Simulation summary

Calculations on KAuSe (space group No. 51) with r2SCAN+rVV10 yield a crystal density of 5.66 g/cm3, an energy above the convex hull of competing phases of 30 meV/atom and a cohesion energy of 3.25 eV per atom. Calculations on AgBr (space group R-3m) with vdW-DF-cx yield an E_form of -0.24 eV per atom. Experimentally, AgBr (Fm-3m) has a formation enthalpy of -100.4 kJ/mol (298.15 K). With DFT-r2SCAN, we obtain for MgCu2-type ZrZn2 an E_form of -0.37 eV per atom. In the lab, it shows a formation enthalpy of -148 kJ/mol (298 K). With DFT-r2SCAN, we obtain for BaZrN2 (space group No. 129) an ε_∞ of 6.81. Calculations on NaICl4 (space group No. 140) with DFT-HSE06 yield a computed band gap of 3.18 eV. Calculations on TaGe2 (space group No. 62) (element: Ta) with r2SCAN+rVV10 yield a Ta EFG V_zz of -13.13 10²¹ V/m², an EFG asymmetry parameter η at Ta of 0.17, a ¹⁸¹Ta quadrupolar coupling constant C_Q of 1006.13 MHz and a highest ¹⁸¹Ta NQR frequency of 214.97 MHz. With r2SCAN+rVV10, we obtain for RbKSe (space group No. 189) a total (electronic + ionic) dielectric constant of 13.3. Calculations on NaLiAg2O2 (space group No. 72) with DFT-r2SCAN yield an effective mass of electrons of 1.07 mₑ. Calculations on Pt2ZnGa2Si (space group No. 115) with DFT-PBEsol yield an E_form of -0.52 eV per atom. Calculations on TbOI (space group No. 129) (temperature: 300) with r2SCAN+rVV10 yield a largest principal value of the lattice thermal conductivity tensor at 300 K from r²SCAN with van der Waals interactions of 10.0 W/mK, an isotopically pure average lattice thermal conductivity at 300 K (r2SCAN, BTE) of 6.91 W/mK, a r2SCAN BTE 4ph share of heat-carrying phonon scattering at T = 300 K of 11 % and a phonon mean free path at which the normalized cumulative κ_L reaches 0.5 (BTE with r2SCAN, T = 300 K) of 22.2 nm. Calculations on Au3TlSi (space group No. 38) with DFT-r2SCAN yield an atomic volume of 21.7 Å³ per atom. With DFT-PBEsol, we obtain for ScHf2S4 (space group No. 65) an E_form of -1.71 eV per atom. Calculations on Lu2ScSe4 (space group No. 65) with r2SCAN+rVV10 yield a smallest principal plasma frequency ħω_p of 3.18 eV, a flat-surface absorptance averaged over the solar spectrum of 67 %, a −ε′/ε″ (633 nm) of 0.00, a reflectance R at λ = 633 nm of 15 %, a visible light transmittance of a film 200 nm thick of 26 % and a reflectivity difference ΔR between polarisations at λ = 633 nm of 5 points. With DFT-r2SCAN, we obtain for SmBiB2O6 (space group No. 2) (remark: 4f moments left out) a magnetic moment of 0.00 Bohr magnetons per atom. Calculations on Mg2SbI (space group No. 164) with r2SCAN+rVV10 yield an effective mass of electrons of 0.51 mₑ. Calculations on YThPt2Ge4 (space group No. 71) with r2SCAN, from the Fermi surface yield an average plasma frequency of 2.94 eV.